At the DFT-PBEsol level, ScInNb₂O₈ (No. 3) shows a lattice constant a of 4.836 Å, a lattice constant b of 5.731 Å, a lattice constant c of 5.108 Å, a density of 5.555 g/cm³, a mean distance to the nearest neighbour of 1.945 Å and a β of the conventional cell of 91.06 °.